Task: estimate the PBE result for Ti3SiO8 [C2/m].
Answer: average nearest-neighbor distance at the 6-coordinate Ti site 1.971 Å